Computed values

Task: estimate the r2SCAN+SOC result for monoclinic PdSe₂ (remark: The undoped crystal's own electrons and holes change the coefficient by 10 μV/K or more up to 10¹⁹ per cm³ at 300 K, up to 10²⁰ at 600 K and up to 10²¹ at 900 K, and the second set's often at heavier doping and lower temperature too. Those values, of which some even have their sign reversed, hang on the gap, and on giving electrons and holes the same relaxation time. r2SCAN usually makes a gap too narrow. HSE06 gives these bands a gap of 0.71 eV).
Answer: electrical conductivity divided by relaxation time (undoped, third-best conducting axis, 300 K) 0.12 ×10¹⁸ per Ω m s, electrical conductivity divided by relaxation time (undoped, third-best conducting axis, 600 K) 1.8 ×10¹⁸ per Ω m s and electrical conductivity divided by relaxation time (undoped, third-best conducting axis, 900 K) 6.0 ×10¹⁸ per Ω m s

Q: What does r2SCAN+U+rVV10 give for RbMoBr₆ [C2/c]?
A: The mean phonon frequency is 109 cm^-1, the Debye characteristic temperature from the first moment of the phonon spectrum is 208 K, the largest phonon band gap is 24 cm^-1, the E_ZPE is 20.2 meV per atom and the constant-volume specific heat capacity at 298 K is 0.293 J/(g K).

Q: What does HSE06+SOC give for conduction electrons in CdSiAsP [Cc]?
A: The largest ratio of power factor to scattering time at room temperature is 12 ×10¹⁰ W/(m K² s), the largest ratio of power factor to scattering time at 600 K is 42 ×10¹⁰ W/(m K² s) and the largest ratio of power factor to scattering time at 900 K is 76 ×10¹⁰ W/(m K² s).

Task: estimate the HSE06+SOC result for free holes in Cd₄OF₆ [P4₂/nmc] (remark: The holes are so heavy that they may hop rather than move in bands, which the calculation assumes).
Answer: S at carrier concentration 1e+18 cm⁻³ and T = 600 K 841 μV K⁻¹, S at carrier concentration 1e+19 cm⁻³ and T = 600 K 643 μV K⁻¹, S at carrier concentration 1e+20 cm⁻³ and T = 600 K 444 μV K⁻¹ and S at carrier concentration 1e+21 cm⁻³ and T = 600 K 245 μV K⁻¹

Task: estimate the r2SCAN result for ordered AlTeI₀.₅Br₀.₅ [Cm].
Answer: hole Fröhlich mass 1.0 m₀ and m_e* (Fröhlich model) 0.64 m₀

Q: What does r2SCAN+rVV10 give for CsFe2S3 [Cmcm] (at 300 K)?
A: The median v_g of heat-carrying phonons along the κ_max direction is 2.2 km/s and the median relaxation time of heat-carrying phonons along the highest-κ direction is 4.4 ps.

Q: What does r2SCAN+rVV10 give for 6H-CdI₂ [P3m1] (at 300 K)?
A: The frequency at 50% cumulative lattice thermal conductivity is 28 cm^-1 and the frequency at 90% cumulative lattice thermal conductivity is 63 cm^-1.

Q: What does r2SCAN give for D022 TaGa₃?
A: The Drude plasma energy is 2.5 eV, the RMS Fermi speed is 0.47 ×10⁶ m/s, the electron–phonon coupling-weighted log-average phonon energy ħω_log is 16 meV, the root-mean-square phonon energy ħω_2 weighted by electron–phonon coupling is 18 meV, the λ⟨(ħω)²⟩ is 54 meV² and the λ-weighted median phonon energy is 16 meV.

Q: What does HSE06+SOC give for free holes in Mg₂TiTa₂N₆ [C2/m]?
A: The S at carrier concentration 1e+18 cm⁻³ and T = 300 K is 467 μV K⁻¹, the S at carrier concentration 1e+19 cm⁻³ and T = 300 K is 276 μV K⁻¹, the S at carrier concentration 1e+20 cm⁻³ and T = 300 K is 129 μV K⁻¹ and the S at carrier concentration 1e+21 cm⁻³ and T = 300 K is 68 μV K⁻¹.

Task: estimate the r2SCAN+U and HSE06 result for Co₃TeO₆ [R3].
Answer: centre of the most intense infrared absorption band 430 cm^-1, IR intensity of the most intense mode 1788 km/mol, total infrared intensity 6002 km/mol and highest infrared-active longitudinal optical mode frequency 703 cm^-1

Task: estimate the r2SCAN result for ErBi2O4Br [P4/mmm].
Answer: vibrational Helmholtz free energy at 50 K 47 meV per atom, vibrational Helmholtz free energy at 100 K 43 meV per atom, vibrational Helmholtz free energy at 200 K 27 meV per atom, vibrational Helmholtz free energy at 298 K 2 meV per atom, vibrational Helmholtz free energy at 600 K -115 meV per atom and vibrational Helmholtz free energy at 1000 K -327 meV per atom

Q: What does r2SCAN+U give for NiMn2(PO4)3 [C2] (remark: without LO-TO splitting)?
A: The top zone-centre optical mode is 1223 cm^-1.

Task: estimate the r2SCAN+U result for Zn3MnFe8O16 [P-4m2] (remark: without LO-TO splitting).
Answer: top zone-centre optical mode 657 cm^-1

Q: What does HSE06+SOC give for free holes in Bi₂WO₆ [C2/m]?
A: The largest ratio of power factor to scattering time at room temperature is 10 ×10¹⁰ W/(m K² s), the largest ratio of power factor to scattering time at 600 K is 18 ×10¹⁰ W/(m K² s) and the largest ratio of power factor to scattering time at 900 K is 24 ×10¹⁰ W/(m K² s).

Q: What does r2SCAN give for ordered BaZr₀.₅Ti₀.₅N₂ [P4mm] (at 600 K)?
A: The lattice contribution to the thermal conductivity parallel to a is 3.5 W m-1 K-1, the lattice thermal conductivity along the b axis is 3.5 W m-1 K-1 and the c-axis phonon thermal conductivity k_ph is 2.4 W m-1 K-1.

Task: estimate the HSE06+SOC result for free holes in Ca₂P₂Se₆ [P2₁/c].
Answer: largest ratio of power factor to scattering time at room temperature 15 ×10¹⁰ W/(m K² s), largest ratio of power factor to scattering time at 600 K 20 ×10¹⁰ W/(m K² s) and largest ratio of power factor to scattering time at 900 K 20 ×10¹⁰ W/(m K² s)